DFT results

Q: What does r2SCAN+rVV10 give for the reaction Hf(NEtMe)4 → HfC9H24N3* + C3H8N* (Hf(NEtMe)4 = tetrakis(ethylmethylamido)hafnium) on bare NiSi(010) surface, indexed in Pnma with b as the shortest axis (2.26 nm² supercell) (remark: the slab has a lower form)?
A: The length of the new N-Si bond in the product (shortest of 3) is 1.78 Å and the length of the new N-Si bond in the product (longest of 3) is 1.90 Å.

Q: What does r2SCAN+rVV10 give for the reaction Cl* + Hf(NEtMe)4 → NEtMe* + HfCl(NEtMe)3 (Hf(NEtMe)4 = tetrakis(ethylmethylamido)hafnium) on β-Si3N4(0001) with 6.0 Cl and 6.0 NH per nm² (1.50 nm² cell)?
A: The final-state (FS) bond length of the new N–Si bond is 1.71 Å.